With GGA-PBEsol, we obtain for FeMoPBi [#156] a N(E_F) of 1.008 states/eV per atom, an average v_F of 2.223 10⁵ m/s, a spin polarisation in the vicinity of the Fermi level of -50.65 % and a maximum local spin moment of 1.297 Bohr magnetons. With GGA-PBE, we obtain for SrZrSi2 [#38] (+0.5% equibiaxial strain in (001)) a N(E_F) of 0.523 states/eV per atom and an average v_F of 3.921 10⁵ m/s.